{"compound": "antimony adatom on magnesium (0001)", "method": "RPBE", "remark": "the same calculation in r2SCAN+rVV10 missed its lab check on barriers", "hopping diffusion barrier in the easiest direction [eV]": 0.101}
{"compound": "isolated Ir adatom on siloxane-terminated α-quartz SiO2(0001)", "method": "DFT-PBEsol", "remark": "the same calculation in r2SCAN+rVV10 missed its lab check on barriers", "hopping diffusion barrier in the easiest direction [eV]": 1.481}
{"compound": "individual lead atom adsorbed on Si(111) whose outermost atoms are each terminated by one fluorine atom", "method": "rev-vdW-DF2", "remark": "the same calculation in r2SCAN+rVV10 missed its lab check on barriers; the adatom is metastable, as it's lower once it enters or rearranges the surface; it may sink or react before it hops; an idealized termination", "hopping diffusion barrier in the easiest direction [eV]": 0.100}
{"compound": "gallium adatom on platinum (111)", "method": "DFT-PBEsol", "remark": "the same calculation in r2SCAN+rVV10 missed its lab check on barriers", "hopping diffusion barrier in the easiest direction [eV]": 0.172}